DFT results

| Formula | Space group | Functional | Average volume per atom [Å³ per atom] |
|---|---|---|---|
| Mg2SiGeO6 | Cm | rigid-ion Morse (force field) | 10.7 |
| SnSiO4 | P2_1 | SevenNet-l3i5 (machine-learned potential) | 16.8 |